compound	symmetry	system	functional	average nearest-neighbor distance [Å]	⟨dNN⟩ (Ga site, 12-fold coordination) [Å]
Ag10Au2In3Ga	Pmmm, orthorhombic	at the lattice parameters of Ag10Au2In3Bi	r2SCAN	2.947	2.965